At the r2SCAN + T-matrix and Boltzmann transport level, a Te-for-C substitution in 4H-silicon carbide (1×10²⁰ cm⁻³ defects of charge +2 on quasi-cubic C sites of the 4H lattice, ignoring scattering by free carriers) (remark: this method missed its lab check on dopants that give free carriers; the defect's scattering is probably a little low) shows a 300 K lattice thermal conductivity k⊥c of 146 W/(m K) and a lattice thermal conductivity along the c axis at 300 K of 128 W/(m K).